Simulation summary

CoFCl in P2₁/m, 2D form, 2 layers by rVV10 → VBM depth below vacuum 6.4 eV
lutetium oxyselenide in P6₃/mmc, (112̄0) facet, 5.6 Å film by SCAN+rVV10 → VBM depth below vacuum 5.3 eV
TiSiC₂ in Pmc2₁, (010) facet, 11.9 Å film by WC → VBM depth below vacuum 3.7 eV
SiSn in P3̄m1, (101̄0) facet, 11.0 Å film, hydrogen-capped by DFT-LDA → VBM depth below vacuum 4.5 eV